Calculated properties

Crystal	Space group	System	Functional	Remark	Result
m-hafnium(IV) oxide	-	hafnium-site copper (Cu<sub>Hf</sub>), charge -1, spin 1, about C1 symmetry, nucleus: Cu with 6 O at 1.92 to 2.31 Å, part of the defect and with the most spin	PBEsol on HSE06 geometries	transition-metal guests' couplings missed their lab check; the ground state is unsure; much of the isotropic part may be the PAW potential's error; the orbital term is left out, and may be large	isotropic ⁶³Cu HFCC -178 MHz
alpha-quartz silicon(IV) oxide	-	carbon–copper defect pair (C<sub>O</sub>–Cu<sub>i</sub>), charge 0, spin 1/2, about C1 symmetry, nucleus: Cu with 1 C at 1.82 Å and 1 O at 1.94 Å, part of the defect, 1.82 Å from the atom with the most spin	DD-PBE0 on HSE06 geometries	transition-metal guests' couplings missed their lab check; much of the isotropic part may be the PAW potential's error; the orbital term is left out, and may be large	isotropic ⁶³Cu HFCC -178 MHz
alpha-aluminum(III) oxide	-	copper interstitial defect (Cu<sub>i</sub>), charge 0, spin 1/2, about C1 symmetry, nucleus: Cu with 6 O at 2.01 to 2.35 Å and 2 Al at 2.12 to 2.28 Å, part of the defect, 2.12 Å from the atom with the most spin	r2SCAN on HSE06 geometries	transition-metal guests' couplings missed their lab check; this charge is never the stable one	isotropic ⁶³Cu HFCC 2860 MHz; dipolar ⁶³Cu hyperfine coupling A<sub>dip</sub> (A∥ = A<sub>iso</sub> + 2A_dip) 65.0 MHz
wurtzite ZnO	P63mc	Cu on Zn's site next to a vacancy of Zn, charge +1, spin 2, about C1 symmetry, nucleus: Cu with 4 O at 1.82 to 1.94 Å, part of the defect and with the most spin	r2SCAN on HSE06 geometries	transition-metal guests' couplings missed their lab check; the ground state is unsure; sensitive to the k-mesh; much of the isotropic part may be the PAW potential's error; the orbital term is left out, and may be large	isotropic ⁶³Cu HFCC -96.0 MHz
rutile TiO2	P42/mnm	Cu on Ti's site, charge -2, spin 1/2, about C2h symmetry, nucleus: Cu with 6 O at 1.97 to 2.10 Å, part of the defect and with the most spin	PBEsol on HSE06 geometries	transition-metal guests' couplings missed their lab check; much of the isotropic part may be the PAW potential's error; the orbital term is left out, and may be large	isotropic ⁶³Cu HFCC -143 MHz
monoclinic zirconium(IV) oxide	-	zirconium-site copper (Cu<sub>Zr</sub>), charge 0, spin 1/2, about C1 symmetry, nucleus: Cu with 4 O at 1.81 to 1.89 Å, part of the defect, 3.07 Å from the atom with the most spin	DD-PBE0 on HSE06 geometries	transition-metal guests' couplings missed their lab check	isotropic ⁶³Cu HFCC -4.81 MHz; dipolar ⁶³Cu hyperfine coupling A<sub>dip</sub> (A∥ = A<sub>iso</sub> + 2A_dip) 2.23 MHz
elemental silicon	-	zinc–copper defect pair (Zn<sub>Si</sub>–Cu<sub>i</sub>), charge +1, spin 1, about C3v symmetry, nucleus: Cu with 1 Zn at 2.34 Å and 6 Si at 2.55 to 2.58 Å, part of the defect, 2.58 Å from the atom with the most spin	r2SCAN on HSE06 geometries	transition-metal guests' couplings missed their lab check; the ground state is unsure; probably depends on the cell's size; much of the isotropic part may be the PAW potential's error; the orbital term is left out, and may be large	isotropic ⁶³Cu HFCC -62.3 MHz
C	Fd-3m	Cu on C's site, charge +1, spin 1, about C3v symmetry, nucleus: Cu with 7 C at 1.79 to 2.48 Å, part of the defect and with the most spin	hybrid DFT (HSE06)	transition-metal guests' couplings missed their lab check; much of the isotropic part may be the PAW potential's error; the orbital term is left out, and may be large	isotropic ⁶³Cu HFCC -67.0 MHz
zincblende Si<sub>0.5</sub>Ge<sub>0.5</sub>	-	silicon-site copper (Cu<sub>Si</sub>), an ordered alloy, charge -2, spin 1/2, about Cs symmetry, nucleus: Cu with 4 Ge at 2.32 to 2.36 Å, part of the defect, 2.36 Å from the atom with the most spin	hybrid DFT (HSE06)	transition-metal guests' couplings missed their lab check; much of the isotropic part may be the PAW potential's error; the orbital term is left out, and may be large	isotropic ⁶³Cu HFCC -48.5 MHz
ordered Hf<sub>0.5</sub>Zr<sub>0.5</sub>O<sub>2</sub>	No. 7	hafnium-site copper (Cu<sub>Hf</sub>), polar orthorhombic phase, Hf and Zr in alternate (001) planes, charge -1, spin 1, about C1 symmetry, nucleus: Cu with 5 O at 1.93 to 2.09 Å, part of the defect and with the most spin	hybrid DFT (HSE06)	transition-metal guests' couplings missed their lab check; much of the isotropic part may be the PAW potential's error; the orbital term is left out, and may be large	isotropic ⁶³Cu HFCC -291 MHz
sinoite (disilicon dinitride oxide)	-	silicon-site copper (Cu<sub>Si</sub>), charge +1, spin 2, about C1 symmetry, nucleus: Cu with 1 O at 1.78 Å and 3 N at 1.85 to 1.97 Å, part of the defect and with the most spin	r2SCAN on HSE06 geometries	transition-metal guests' couplings missed their lab check; much of the isotropic part may be the PAW potential's error; the orbital term is left out, and may be large	isotropic ⁶³Cu HFCC -128 MHz
tetragonal strontium titanium trioxide	No. 140	titanium-site copper (Cu<sub>Ti</sub>), charge -2, spin 1/2, about C1 symmetry, nucleus: Cu with 6 O at 1.98 to 2.11 Å, part of the defect and with the most spin	hybrid DFT (HSE06)	transition-metal guests' couplings missed their lab check; much of the isotropic part may be the PAW potential's error; some of the distortion may be the host's own; the orbital term is left out, and may be large	isotropic ⁶³Cu HFCC -226 MHz
c-diindium trioxide	-	indium-site copper (Cu<sub>In</sub>), charge +1, spin 3/2, on the In site with 6 O at a mean 2.18 Å, about C1 symmetry, nucleus: Cu with 6 O at 1.99 to 2.08 Å, part of the defect and with the most spin	DD-PBE0 on HSE06 geometries	transition-metal guests' couplings missed their lab check; the ground state is unsure; much of the isotropic part may be the PAW potential's error; the orbital term is left out, and may be large	isotropic ⁶³Cu HFCC -212 MHz